Calculated properties

1. SiO2(101) (α-cristobalite, 4.9 F/nm²), etch step (*O)2SiF2 + CH3F(g) → (*O)SiF3 + *OCH3 (CH3F breaking the Si-O back bond; once the site has reacted with 1 HF), periodic slab with a lateral area of 1.63 nm²: RPBE//r2SCAN+rVV10 (remark: r2SCAN+rVV10 missed its lab check on barriers) activation barrier (from the adsorbed state) 2.86 eV, transition-state energy (relative to the separated reactants) 2.94 eV, reverse barrier 2.58 eV, overall barrier (largest rise from any state to a later one) 2.94 eV
2. Ge(100)-(2×1), OH + H on every dimer, non-alternating (all OH on the same side of the dimer row), reaction O-H* + GaMe3 → O-GaMe2* + CH4 (first ligand exchange), 1.28 nm² slab cell: HSE06-D3(BJ)//r2SCAN+rVV10 (remark: r2SCAN+rVV10 missed its lab check on barriers) activation barrier (from the adsorbed state) 1.01 eV, transition-state energy (relative to the separated reactants) -0.04 eV, reverse barrier (from the adsorbed products) 1.48 eV, overall barrier (largest rise from any state to a later one, desorption included) 1.01 eV
3. Si(100)-(2×1) surface with every surface dimer terminated by one Cl per atom, etch step (*Si)SiCl3 + *Si-Cl → *Si-*Si + SiCl4(g) (SiCl4 leaving, with a neighbour's Cl; once the site has reacted with 2 Cl2), lateral cell area of 1.18 nm²: rev-vdW-DF2//r2SCAN+rVV10 (remark: r2SCAN+rVV10 missed its lab check on barriers; includes the strain of a crowded layer) activation barrier 0.31 eV, reverse barrier (from the adsorbed products) 0.85 eV, overall barrier (largest rise from any state to a later one, desorption included) 0.31 eV
4. clean Si(001)-2×1 covered by a two-atomic-layer Ge overlayer, reaction SiHCl3(g) → SiHCl2* + Cl* (dissociative adsorption; the two halves go to the two atoms of one dimer) at whichever two nearby dimer atoms give the lowest path (bare Ge and bare Ge), 2.36 nm² slab cell: HSE06-D3(BJ)//r2SCAN+rVV10 (remark: r2SCAN+rVV10 missed its lab check on barriers) activation barrier (from the adsorbed state) 0.41 eV, transition-state energy (relative to the separated reactants) -0.14 eV, reverse barrier 1.71 eV, overall barrier (largest rise from any state to a later one) 0.41 eV
5. amorphous HfO2 surface with 6.7 F atoms per nm², reaction F* + RuO4 → RuO4F* (bound by one of its O in the place of that F), lateral cell area: 1.19 nm²: rev-vdW-DF2//r2SCAN+rVV10 (remark: r2SCAN+rVV10 missed its lab check on barriers; one patch of a glass that a learned potential made; the slab has a lower form) activation barrier (from the adsorbed state) 1.59 eV, transition-state energy (relative to the separated reactants) 0.84 eV
6. amorphous Si3N4, surface groups: 4.3 NH2/nm² + 4.3 NH/nm², reaction NH2* + Hacac → acac* + NH3 (Hacac = acetylacetone (enol)), lateral cell area: 1.16 nm²: optB88-vdW//r2SCAN+rVV10 (remark: r2SCAN+rVV10 missed its lab check on barriers; a higher saddle may lie on the way; its edge-sharing tetrahedra may be unusually reactive; one patch of a glass that a learned potential made; the slab has a lower form) activation barrier (from the adsorbed state) 0.83 eV, transition-state energy (relative to the separated reactants) -0.02 eV
7. otherwise clean silicon (001)-(2×1) surface, reaction H* + H* → H2(g) (recombinative desorption) at neighbouring atoms of two dimers in one row (Si-H and Sn-H), 2.36 nm² slab cell: HSE06-D3(BJ)//r2SCAN+rVV10 (remark: r2SCAN+rVV10 missed its lab check on barriers; a state with two lone dangling bonds may have a lower, spin-polarized form) activation barrier 1.58 eV, reverse barrier (from the adsorbed products) 0.41 eV
8. bare AlN(10-10), etch step *AlCl2 + Cl2(g) → *AlCl2-Cl + Cl (on 1 Al and 1 N) (Cl2 splitting its Cl-Cl bond; once the site has reacted with 2 Cl2), 0.93 nm² cell: rev-vdW-DF2//r2SCAN+rVV10 (remark: not checked against measurements; a barrierless path may exist; a higher saddle may lie on the way; a lower path may exist; the saddle covers only a later part of the step) activation barrier (from the start of the path) 0.09 eV, transition-state energy (relative to the separated reactants) -2.95 eV
9. LiF(100) slab, ligand transfer F* + HCl → Cl* + HF, which hands Cl to a top Li atom (originally bonded to 5 F), lateral cell area of 1.18 nm²: ωB97M-V//r2SCAN+rVV10 (remark: r2SCAN+rVV10 missed its lab check on barriers; a lower path may exist) activation barrier (from the adsorbed state) 0.84 eV, transition-state energy (relative to the separated reactants) 0.59 eV, reverse barrier (from the adsorbed products) 0.69 eV
10. native copper oxide modeled as Cu2O(100) with 5.6 bridging OH nm⁻², reaction WF6 → WF5* + F* (with one of the surface's OH pulled off it and onto the W in the product's settled form, so that the unit has no bond to the surface), lateral cell area: 1.43 nm²: r2SCAN+rVV10 (remark: this method missed its lab check on barriers; a lower path may exist) activation barrier (from the adsorbed state) 0.72 eV, transition-state energy (relative to the separated reactants) -0.12 eV
11. clean W(110), reaction SiH2Cl2 → SiH2Cl* + Cl* (dissociative adsorption), 1.13 nm² slab cell: RPBE//r2SCAN+rVV10 (remark: r2SCAN+rVV10 missed its lab check on barriers; a barrierless path may exist; a lower path may exist) activation barrier (from the adsorbed state) 0.05 eV, transition-state energy (relative to the separated reactants) -1.74 eV, reverse barrier 0.70 eV
12. hydrogenated amorphous silicon (a-Si:H) containing 10% hydrogen (H12Si108 supercell), reaction Si-Si + HF → Si-F + H-Si of one molecule with one Si-Si bond, representative site, bond length 2.37 Å, first shell of attacked Si: 4 Si, first shell of leaving Si: 4 Si at 90°, 96°, 116° to the bond: rev-vdW-DF2 on r2SCAN+rVV10 geometries (remark: barely checked against measurements; a learned potential made the glass; probably about 0.2 eV too low, to judge by coupled cluster on molecules; the highest of 2 saddles) activation barrier (from the molecule's lowest state beside the bond) 0.23 eV
13. clean Ru(0001), reaction Ta(NMe2)5 → Ta(NMe2)4* + NMe2* (Ta(NMe2)5 = pentakis(dimethylamido)tantalum), lateral cell area: 1.01 nm²: r2SCAN+rVV10 (remark: this method missed its lab check on barriers; crowded by its periodic images) activation barrier (from the adsorbed state) 0.08 eV, transition-state energy (relative to the separated reactants) -2.32 eV
14. H-covered (0001) face of 4H-SiC, reaction Al(CH3)3(g) + H* → Al(CH3)2* + CH4(g) (exchange with a surface group; the two bonds swap partners) at a surface Si atom, 0.98 nm² slab cell: ωB97M-V//r2SCAN+rVV10 with a CCSD(T) cluster correction (remark: not checked against measurements) activation barrier (from the adsorbed state) 1.83 eV, transition-state energy (relative to the separated reactants) 1.40 eV, reverse barrier (from the adsorbed products) 1.95 eV, overall barrier (largest rise from any state to a later one, desorption included) 1.83 eV
15. bare Mo(110), reaction C4H9S* → C4H8 + SH* at a full inhibitor layer of butanethiol (bound by BuSH → C4H9S* + ½ H2; 5.9 per nm²), 1.54 nm² cell: RPBE//r2SCAN+rVV10 (remark: r2SCAN+rVV10 missed its lab check on layers' densities and losses; a higher saddle may lie on the way) activation barrier 1.70 eV, largest barrier from a minimum on the path itself 1.54 eV
16. hydroxylated (001) surface of anatase TiO2, bearing 4.7 terminal OH groups per square nanometre, reaction O-H* + InMe3 → O-InMe2* + CH4 (first ligand exchange), 1.28 nm² slab cell: HSE06-D3(BJ)//r2SCAN+rVV10 (remark: r2SCAN+rVV10 missed its lab check on barriers) activation barrier (from the adsorbed state) 0.48 eV, transition-state energy (relative to the separated reactants) -0.58 eV